DFT results

Nd$_{5}$BiTe$_{4}$ (neodymium bismuth telluride) (Immm, no. 71), neutral Te monovacancy by r2SCAN+rVV10 (remark: 4f moments left out) -> change in total cell magnetization due to one vacancy 0.00 μB
NaIn$_{3}$As$_{2}$Se$_{2}$ (P$\bar{4}$m2, no. 115), neutral Se monovacancy by r2SCAN+rVV10 -> change in total cell magnetization due to one vacancy 0.00 μB